Formula & Symmetry & System & Functional & Remark & Result \\
\hline
In-Ga-Zn oxide (amorphous, 3:1:2 metal atomic ratio) & - & In atom (neighbours O at 2.14, 2.16, 2.18, 2.30, 2.39 and 2.54 Å; nearest metal In at 3.04 Å; 4.88 Å from the defect) at an O vacancy (charge +1; the missing O was bonded to 3 In and 1 Ga; nearest metals In at 2.0 Å, In at 2.2 Å, In at 2.3 Å, Ga at 2.9 Å and Zn at 3.2 Å) & r2SCAN & not checked against measurements; a learned potential made the glass; this method's Ga and In couplings were 30 to 70% too small in two measured radicals; the isotropic part lacks core polarization; this form is never the stable one in HSE06 & isotropic hyperfine interaction with the indium-115 nucleus 60.4 MHz; smallest-magnitude principal value of the ¹¹⁵In hyperfine tensor 60.0 MHz; A$_{mid}$(¹¹⁵In) (hyperfine principal value of intermediate magnitude) 60.4 MHz; largest-magnitude eigenvalue of the In-115 hyperfine matrix 60.8 MHz \\
aqueous [Cu(C$_{2}$H$_{4}$N$_{4}$)(OH)(H$_{2}$O)$_{3}$]⁺ ion & - & square pyramidal, doublet, ligand bound by 1 ring N, protonated at ring N; ligand, in any protonation state: 3-amino-1,2,4-triazole & B3LYP-D4/C-PCM with no outer waters & - & Cu–N(ring) distance 1.994 Å; d(Cu–OH) 1.912 Å; shortest Cu–O(aqua) bond length 2.061 Å; maximum Cu–O(water) bond length 2.356 Å \\
the gas-phase ion-pair formation e⁻ + ZrF2Cl2 → ZrFCl2⁺ + F⁻ + e⁻ & - & - & CCSD(T)//ωB97X-D3(BJ) & not checked against measurements & thermochemical threshold at 0 K 11.18 eV \\
interstitial silver near the interface between amorphous HfO$_{2}$ and the underlying amorphous In$_{3}$GaZn$_{2}$O$_{8}$ & - & 0.5 Å into the amorphous In3GaZn2O8 from interface 2, bonded to 4 O at charge +3, bonded to 3 O + 1 Zn at charge +1 & HSE06 & one site in one model; shallow levels aren't counted; includes a wider rearrangement of the stack & stable charge state at the VBM of amorphous In$_{3}$GaZn$_{2}$O$_{8}$ 3 e; stable charge state at the CBM of amorphous In$_{3}$GaZn$_{2}$O$_{8}$ 1 e \\
diamond cubic Si & Fd-3m, #227 & V$_{\mathrm{Si}}$-Sb$_{\mathrm{Si}}$ associate, M$_{tot}$ = 0 μ_B at q = +1, M$_{tot}$ = 1 μ_B at q = 0 & HSE06 & the spin is unsure; such energies were too low in their lab check & vertical emission energy for radiative electron capture at charge state +1 0.81 eV; E$_{opt}$ (vertical), electron photoionization to the conduction band from charge 0 1.05 eV; vertical photoluminescence energy for hole capture at charge 0 0.08 eV; vertical absorption energy for exciting a valence band electron to the defect at charge +1 0.33 eV \\
tetragonal Al2 Cu1 & I4/mcm, #140 & vacancy-mediated ruthenium diffusion, substitutional on the Al site, paired with V_Al & optB86b-vdW on r2SCAN geometries & not checked against measurements; a lower resting form in this method isn't counted; an upper bound; activation energies built on it missed their lab check & E$_{m}$ (3D) 0.92 eV; peak energy of the highest impurity–vacancy exchange step, measured from the most strongly bound impurity–vacancy pair 0.92 eV \\
reaction Ru(EtCp)(dmpd)* → Ru(EtCp)* + dmpd* on Ru(10-11) & - & dmpd: 2,4-dimethylpentadienyl & harmonic transition-state theory on RPBE//rev-vdW-DF2 & the path may rise further; only an estimate, as no saddle converged; the reactant is unbound in this method, so this means little & log10 of the forward rate coefficient in s⁻¹ at 200 °C 7.7; log10 of the forward rate coefficient in s⁻¹ at 300 °C 8.7; log10 of the forward rate coefficient in s⁻¹ at 400 °C 9.3 \\
bare Mo(110) & - & Al atom (bonded to 4 Mo of the surface) of the adsorbed product of the step AlMe* → Al* + Me* (earlier: AlMe3 monomer dissociates at its bond to Me, then the fragment gives Me to the face), coverage 0.89 per nm² & RPBE ΔSCF on r2SCAN+rVV10 geometries & not checked against measurements; the product may have lower forms & core-level Al 2p3/2 binding-energy shift (relative to Al bonded to 3 C in gaseous AlMe3, after adding the adsorbate-free surface's work function) -3.00 eV \\
surface decomposition of AlH$_{3}$F* to AlH$_{2}$F* + H* on the Al termination of Al$_{3}$Ta(110) & - & - & optB88-vdW//rev-vdW-DF2 & this method puts whole depositions too far uphill & reaction energy relative to isolated adsorbed species, without coadsorbate interactions 0.05 eV \\
InGaZnO$_{4}$ (space group R3m) doped with 3.1×10²¹ cm⁻³ Tl on 25% of the In sites & - & periodically doped crystal, Ga and Zn segregated by layer, neutral dopants, cell held at the pristine r2SCAN size and shape, no spin-orbit interaction & TASK on r2SCAN geometries & not checked against measurements & mean energy of the Tl s level in the conduction band (above the valence band edge) 3.75 eV; bottom of the Tl s level in the conduction band (above the valence band edge) 2.83 eV; top of the Tl s level in the conduction band (above the valence band edge) 4.12 eV; filling of the Tl s level in the conduction band 0.0 %; share on Tl of the Tl s level in the conduction band 40 % \\
(001)Si/SiO$_{2}$ structure (model no. 4) & - & O atom (bonded to 2 Si at 1.62 to 1.66 Å with an angle of 132°; 3.5 Å from the defect's centre; 1.2 Å into the amorphous SiO2 from the interface) at a Si dangling bond (backed by three Si, a model of the Pb1 centre) (charge -1; 0.5 Å into the Si from the interface) in a stack & HSE06 ΔSCF & atoms' shifts narrowly missed their lab check; one small model of the interface & O 1s binding energy shift relative to the average inside the defect-free amorphous SiO$_{2}$ -1.34 eV \\
GaN:Y (33.3 cat%), layered hexagonal structure with the layers fixed flat & - & in-plane lattice fixed to that of wurtzite (0001) at +2% biaxial strain, one Ga$_{32}$Y$_{16}$N$_{48}$ special quasirandom structure & HSE06 on r2SCAN+rVV10 geometries & not checked against measurements & ΔE relative to the wurtzite film 257.8 meV per formula unit \\
SnF$_{3}$ + Cl⁻ channel of DEA to gaseous SnF$_{3}$Cl & - & - & PBE0-D3(BJ)//ωB97X-D3(BJ) & not checked against measurements & thermochemical threshold at 0 K -0.03 eV \\
amorphous indium-zinc oxide (2:1 In:Zn) & - & 48 In atoms, quenched structure 2, no defects & r2SCAN & not checked against measurements; a learned potential made the glass & In 1s XPS binding energy shift from the all-In average (initial-state approximation, mean of the 20 sites coordinated to 5 O) 0.04 eV; In 1s XPS binding energy shift from the all-In average (initial-state approximation, mean of the 27 sites coordinated to 6 O) -0.04 eV \\
dissociation of PCl$_{4}$⁻ into PCl$_{3}$⁻ and Cl in the gas phase & - & - & ωB97M-V//ωB97X-D3(BJ) & not checked against measurements & ΔE$_{diss}$(0 K) 3.38 eV \\
single gas-phase pair of neutral He and Cr atoms & - & for the lowest-energy unrestricted determinant found & scalar-relativistic LDA & unlike r2SCAN's & number of excess majority-spin electrons at a distance of 0.15 Å 2; number of excess majority-spin electrons at a distance of 0.4 Å 0.00; number of excess majority-spin electrons at a distance of 0.7 Å 0.00; number of excess majority-spin electrons at a distance of 1.3 Å 4 \\
4H-SiC & - & V$_{\mathrm{Si}}$, 4H polytype, charge -2, spin 1, on the quasi-cubic site of Si, about Cs symmetry, nucleus: C with 4 Si at 1.88 to 1.89 Å, 3.13 Å from the atom with the most spin & r2SCAN on HSE06 geometries & not fully relaxed & net spin within the atom's Voronoi cell 0.039 electrons \\
gas-phase dissociative electron attachment e⁻ + GeH2Et → GeHEt⁻ + H & - & - & CCSD(T)//ωB97X-D3(BJ) & not checked against measurements & thermochemical threshold at 0 K 1.56 eV \\
amorphous Al$_{2}$O$_{3}$ with 7.2 OH per 100 Å² of surface & - & reaction O-H* + MoO2Cl2 → O-MoO2Cl* + HCl at a full inhibitor layer of isopropanol (bound by iPrOH + OH* → C3H7O* + H2O; 3.6 per nm²), less one molecule per cell,, lateral cell area 1.11 nm², under 10 Pa of gas & transition-state theory on r2SCAN+rVV10 & not checked against measurements; one patch of a glass that a learned potential made; the slab has a lower form; with estimated vibrations & log10 of the first-order pre-exponential factor for reaction of the adsorbed species in s⁻¹ at 400 °C 13.2; lg(k/s⁻¹) for the reaction starting from the adsorbed state, 400 °C 4.8 \\
tetragonal Ge1 Hf2 & I4/mcm, #140 & after r2SCAN structural relaxation & LAK + Boltzmann transport with a constant mean free path & not checked against measurements & transverse orbital magnetoresistance ratio averaged over three axes for field times mean free path of 100 T nm 3.0 %; transverse orbital magnetoresistance ratio averaged over three axes for field times mean free path of 1000 T nm 65 %; orbital Δρ$_{∥}$/ρ$_{0}$ averaged over three axes at Bℓ = 100 T·nm 1.2 %; orbital Δρ$_{∥}$/ρ$_{0}$ averaged over three axes at Bℓ = 1000 T·nm 18 % \\
In-Ga-Zn oxide (amorphous, 10:1:1 metal atomic ratio) & - & O atom (bonded to 4 In; 2.96 Å from the defect) at interstitial H (charge +1; as a hydroxyl; nearest metals In at 2.6 Å, In at 2.7 Å, In at 2.7 Å, Ga at 2.9 Å and In at 3.0 Å) & r2SCAN & not checked against measurements; a learned potential made the glass; without the cell's charged background, about 0.2 eV higher per unit of positive charge; with the core hole its sign may differ & initial-state O 1s core-level shift (CLS) from the mean O binding energy in the defect-free film 0.03 eV; O 1s BE shift (initial state only, same atom, defective minus pristine) 0.00 eV \\
low-cristobalite SiO$_{2}$(101) carrying 4.9 single silanol (≡Si–OH) sites per nm² & - & etch step (*O)2TiF2 + HF(g) + H2O(g) → (*O)TiF3 + *OH + H2O(g) (HF breaking the Ti-O back bond, with H2O as the proton's relay; once the site has reacted with 1 HF; Ti in place of the reacting Si atom; the site also has a dative bond to *OH), lateral cell size: 1.63 nm² & r2SCAN+rVV10 & - & Ti–F distance of the newly created bond at the product geometry 1.78 Å; O–H distance of the newly created bond at the product geometry 0.96 Å \\
gas-phase reaction Zn(NiPr2)2 → ZnH(NiPr2) + iPrN=CMe2 & - & - & transition-state theory on PBE0-D3(BJ) & not checked against measurements & log10 of the high-pressure-limit unimolecular rate constant k∞ in s⁻¹ at 200 °C -5.6; log10 of the high-pressure-limit unimolecular rate constant k∞ in s⁻¹ at 300 °C -2.3; log10 of the high-pressure-limit unimolecular rate constant k∞ in s⁻¹ at 400 °C 0.1 \\
Pca2_1 ZrO$_{2}$:(Y,Gd) with 6.25% Y and 6.25% Gd on the cation sublattice and 3.12% charge-compensating V_O on the O sublattice & - & unstressed, disorder represented by a single Zr$_{28}$Y$_{2}$Gd$_{2}$O$_{62}$ quasirandom cell & PBEsol & a more distorted form of the stress-free polar phase is lower & mean strain-clamped static permittivity, electronic plus ionic 27.3; static dielectric tensor component ε$_{11}$ at fixed strain, with 1 along the long axis a 21.8; clamped static relative permittivity along b 27.5; low-frequency dielectric constant along [001], the polar axis, at constant strain 32.7 \\
an isolated pair of neutral O and Hf atoms & - & lowest electronic state found, relative to the separate atoms & scalar-relativistic ωB97M-V & not checked against measurements & interaction energy at a separation of 0.2 Å 9077.1 eV; interaction energy at a separation of 0.25 Å 5536.9 eV; interaction energy at a separation of 0.3 Å 3593.9 eV; interaction energy at a separation of 0.35 Å 2401.0 eV; interaction energy at a separation of 0.4 Å 1648.2 eV; interaction energy at a separation of 0.45 Å 1165.4 eV \\
lone Cu adatom on the Ru-alloyed W(110) surface, with Ru in 25% of top-layer sites & - & - & transition-state theory on RPBE with r2SCAN+rVV10's prefactor & not checked against measurements; the added element's arrangement is assumed & rate constant k$_{hop}$(25 °C) per path, easiest direction 5.4e+07 s⁻¹; rate constant k$_{hop}$(100 °C) per path, easiest direction 4.2e+08 s⁻¹; rate constant k$_{hop}$(250 °C) per path, easiest direction 4.3e+09 s⁻¹; rate constant k$_{hop}$(400 °C) per path, easiest direction 1.6e+10 s⁻¹ \\
Ce-substituted ZrO$_{2}$ with the tetragonal P42/nmc structure and an Ce cation fraction of 9.38% & - & unstressed, disorder represented by a single Zr$_{29}$Ce$_{3}$O$_{64}$ quasirandom cell & r2SCAN+rVV10 & - & effective coordination number of Ce 7.7; average bond distance of Ce to its bonded neighbors 2.301 Å; effective coordination number of Zr 6.7; average bond distance of Zr to its bonded neighbors 2.159 Å; effective coordination number of O 3.4; average bond distance of O to its bonded neighbors 2.172 Å \\
polar orthorhombic (Pca21) ZrO2 with Ca on 3.12% of the cation sites and compensating vacancies on 1.56% of the O sites & - & (001) film at +1% biaxial strain, one quasi-random Zr31CaO63 cell, lowest unconstrained path found for polarization reversal in 32 formula units & HSE06 on r2SCAN+rVV10 geometries & not checked against measurements & energy barrier for polarization reversal 10.5 meV per formula unit \\
gas-phase silylation ScCp2Cl + SiH4 → Sc(SiH3)Cp2 + HCl & - & - & PBE0-D3(BJ)//ωB97X-D3(BJ) & not checked against measurements; the saddle lies below the separated products & singlet TS enthalpy relative to isolated reactants (T = 298 K) 139.3 kJ/mol \\
free-standing HfO$_{2}$ slab (parent phase: tetragonal P42/nmc, orientation: (001), cation layers: 8) & - & reference cell for hkl: 3.6 × 3.6 × 5.2 Å, adsorbate loading per face: 2 H$_{2}$O per 25 Å² & one-shot HSE06 on r2SCAN+rVV10 orbitals and geometries & not checked against measurements; it may have no barrier to the lower form; sensitive to the arrangement of H; only metastable & IP − IP_bare (each from the bulk valence band edge and averaged over both faces) -1.59 eV \\
bare Co(0001) & - & reaction [C4H7O]* + HfCl4 → Cl* + [C4H7O]HfCl3* at a full inhibitor layer of butanal (bound by butanal → C4H7O* + ½ H2; 6.1 per nm²), 1.47 nm² cell, gas at 10 Pa & transition-state theory on rev-vdW-DF2//r2SCAN+rVV10 & not checked against measurements; a higher saddle may lie on the way; from a constrained structure, not a true saddle; the top may be a constrained point on the way into the layer; with estimated vibrations & Arrhenius activation energy for reaction from the adsorbed state (250 °C) 2.99 eV; lg(k/s⁻¹) for the reaction starting from the adsorbed state, 250 °C -16.7; log10 of the backward rate constant (s⁻¹) at 250 °C 6.1; lg(r$_{f}$ / s⁻¹) per site, reverse reaction excluded, T = 250 °C -27.2 \\
cubic Al1 Rh1 & Pm-3m, #221 & carbon trapped by the rhodium vacancy, C with 4 Al and 1 Rh neighbors & r2SCAN & rough, from a coarse k-mesh & defect relaxation volume 0.9 Å3 \\